Simulation summary

Calculations on Ga6PdSr [No. 123] with r²SCAN yield an interband ε2 (0.5 eV) of 53, an interband ε2 (0.75 eV) of 47, an interband ε2 (1 eV) of 34, an interband ε2 (1.25 eV) of 24, an interband ε2 (1.5 eV) of 20 and an interband ε2 (2 eV) of 19.

With r²SCAN, we obtain for Co2Si7Zr3 [No. 10] a computed band gap of 0.0 eV.